## LiAc2FeO6 (No. 225), neutral Li antisite on the Fe site, 40-atom supercell
PBEsol results
remark: not the ground state
total magnetic moment per cell: 5 μB
max. atomic spin moment ms: 2.207 μB

## Ba5Sb3 (P63/mcm), neutral Sb interstitial, 32-atom cell
r²SCAN results
largest atomic shift in the host crystal: 0.145 Å

## SrCu2O2 (I41/amd), Ag substituting for Cu, 1 in 12
optPBE-vdW results
calculated widest band gap in the vicinity of the Fermi level: 1.866 eV
calculated E_gap (HOMO-LUMO): 1.866 eV
experiment: SrCu2O2 (I41/amd): band gap = 3.2 eV (p-type)

## In4AlPAs4 (No. 119), Zn-on-In substitution (next to 2 As and 2 P), 1 in every 12 substituted
r2SCAN+rVV10 results
substitution energy E_sub: 0.78 eV